DFT results

compound & case & functional & remark & segregation energy relative to the most stable site in bulk NiAl (negative if bound) [eV] \\
\hline
C interstitial at the asymmetric Σ75 (3 $\bar{4}$ 0)/(2 $\bar{1}$1 10) GB (θ = 52.2°) in CsCl-structured NiAl & site at rank 56 of 108 in descending stability according to a machine-learned interatomic potential, solute atoms per area 0.81 nm⁻² & r²SCAN & not checked against measurements & -0.85 \\